Task: estimate the r2SCAN+rVV10 result for YZrSb [I4/mmm].
Answer: elongation of the Wulff polyhedron 1, Wulff shape flatness 1.23, fractional area of the dominant set of symmetry-equivalent faces on the Wulff polyhedron 34 %, area-averaged γ of the equilibrium crystal shape (ECS) 1.32 J/m², formation energy of a 5 nm nanoparticle -0.692 eV/atom and ECS sphericity 0.93